{"compound": "scandium borate (ScBO3)", "space_group": "C2/c", "method": "HSE", "calculated band gap [eV]": 6.2}
{"compound": "MnScGaS4", "space_group": "Pnma", "method": "HSE", "calculated band gap [eV]": 2.5}